DFT-r2SCAN predicts that barium copper oxide (BaCu$_2$O$_3$) in Cmmm has a maximum local magnetic moment of 0.50 μB, a magnetization of 0.00 T and an E(lowest non-FM order) − E(FM) of -99 meV per magnetic atom. DFT-r2SCAN gives Sc$_3$Co$_3$Ge$_2$Si in P$\bar{6}$2m a maximum local magnetic moment of 1.41 μB and a magnitude of the spin polarization at the Fermi level of 20 %. r²SCAN+U gives VOF in Pnma a maximum local magnetic moment of 1.52 μB, a magnetization of 0.65 T and an E(lowest non-FM order) − E(FM) of 3 meV per magnetic atom. DFT-r2SCAN gives lithium chromium oxide (Li$_3$Cr$_2$O$_5$) in C2 a maximum local magnetic moment of 2.17 μB, a magnetization of 0.00 T and an E(lowest non-FM order) − E(FM) of -1 meV per magnetic atom. DFT-r2SCAN predicts that PdF$_2$ (palladium difluoride) in R$\bar{3}$m has a maximum local magnetic moment of 1.40 μB, a magnetization of 0.62 T, a magnitude of the spin polarization at the Fermi level of 100 % and an E(lowest non-FM order) − E(FM) of 11 meV per magnetic atom. r²SCAN+U+rVV10 gives FeNBr2 in C2 a maximum local magnetic moment of 3.60 μB, a magnetization of 0.00 T and an E(lowest non-FM order) − E(FM) of -1 meV per magnetic atom. DFT-r2SCAN gives manganese zirconium sulfide (MnZrS$_2$) in P6$_3$/mmc a maximum local magnetic moment of 4.16 μB, a magnetization of 0.00 T, a magnitude of the spin polarization at the Fermi level of 0.0 % and an E(lowest non-FM order) − E(FM) of -88.3 meV per magnetic atom. r²SCAN+U gives calcium uranium oxide (Ca$_4$UO$_5$) in R$\bar{3}$m (remark: the magnetic order is undecided) a maximum local magnetic moment of 2.53 μB, a magnetization of 0.29 T, a magnitude of the spin polarization at the Fermi level of 29 % and an E(lowest non-FM order) − E(FM) of 0.0 meV per magnetic atom. r²SCAN+U gives lithium iron chromium fluoride (LiFeCrF$_6$) in Cmmm (remark: the magnetic order is undecided) a maximum local magnetic moment of 3.46 μB, a magnetization of 0.12 T and an E(lowest non-FM order) − E(FM) of -5.9 meV per magnetic atom. r²SCAN+U gives BaYCuFeO$_5$ in P4mm a maximum local magnetic moment of 3.71 μB, a magnetization of 0.00 T and an E(lowest non-FM order) − E(FM) of -122 meV per magnetic atom. r²SCAN+U predicts that sodium iron chloride (Na$_2$FeCl$_4$) in I4$_1$/amd has a maximum local magnetic moment of 3.63 μB, a magnetization of 0.00 T and an E(lowest non-FM order) − E(FM) of -4 meV per magnetic atom. DFT-r2SCAN predicts that Ba$_2$YbSbO$_6$ in Fm$\bar{3}$m has a maximum local magnetic moment of 0.94 μB, a magnetization of 0.00 T and an E(lowest non-FM order) − E(FM) of -1 meV per magnetic atom. DFT-r2SCAN predicts that Li4MgIrO6 in C2 has a maximum local magnetic moment of 1.17 μB, a magnetization of 0.00 T and an E(lowest non-FM order) − E(FM) of -34.6 meV per magnetic atom. DFT-r2SCAN predicts that potassium copper iron oxide (KCuFe$_2$O$_4$) in Pc has a maximum local magnetic moment of 3.49 μB, a magnetization of 0.00 T and an E(lowest non-FM order) − E(FM) of -366 meV per magnetic atom. r²SCAN+rVV10 predicts that potassium copper manganese selenide (KCuMnSe$_2$) in Cccm has a maximum local magnetic moment of 4.01 μB, a magnetization of 0.00 T and an E(lowest non-FM order) − E(FM) of -266 meV per magnetic atom. DFT-r2SCAN gives potassium cobalt manganese sulfide (K$_2$CoMnS$_4$) in I$\bar{4}$ a maximum local magnetic moment of 3.23 μB, a magnetization of 0.00 T, a magnitude of the spin polarization at the Fermi level of 100 % and an E(lowest non-FM order) − E(FM) of -191.6 meV per magnetic atom. DFT-r2SCAN predicts that uranium technetium silicide (U$_4$Tc$_7$Si$_6$) in Im$\bar{3}$m has a maximum local magnetic moment of 0.95 μB, a magnetization of 0.11 T, a magnitude of the spin polarization at the Fermi level of 21 % and an E(lowest non-FM order) − E(FM) of 37 meV per magnetic atom. DFT-r2SCAN gives Ruddlesden–Popper Na$_2$Gd$_2$Ti$_3$O$_{10}$ a maximum local magnetic moment of 6.91 μB, a magnetization of 0.00 T and an E(lowest non-FM order) − E(FM) of -1 meV per magnetic atom. r²SCAN+U gives NiMn(HF$_2$)$_2$F$_2$ in P2$_1$/c a maximum local magnetic moment of 4.11 μB, a magnetization of 0.30 T and an E(lowest non-FM order) − E(FM) of -26 meV per magnetic atom. DFT-r2SCAN predicts that Eu$_2$Cu$_2$SiAs in Pc has a maximum local magnetic moment of 6.72 μB, a magnetization of 1.27 T, a magnitude of the spin polarization at the Fermi level of 58 % and an E(lowest non-FM order) − E(FM) of 2 meV per magnetic atom. r²SCAN+rVV10 predicts that MnNiP in P4/mmm has a maximum local magnetic moment of 3.66 μB, a magnetization of 0.00 T, a magnitude of the spin polarization at the Fermi level of 0.0 % and an E(lowest non-FM order) − E(FM) of -84.3 meV per magnetic atom. r²SCAN+U+rVV10 predicts that VBr3 in C2/c has a maximum local magnetic moment of 1.79 μB, a magnetization of 0.00 T and an E(lowest non-FM order) − E(FM) of -37 meV per magnetic atom. r²SCAN+U+rVV10 gives CsFeCl$_4$ (caesium tetrachloroferrate(III)) in Ama2 a maximum local magnetic moment of 3.89 μB, a magnetization of 0.00 T and an E(lowest non-FM order) − E(FM) of -2 meV per magnetic atom. DFT-r2SCAN gives TaMn4Ni in P4/mmm a maximum local magnetic moment of 3.74 μB, a magnetization of 0.00 T, a magnitude of the spin polarization at the Fermi level of 0.0 % and an E(lowest non-FM order) − E(FM) of -143.9 meV per magnetic atom.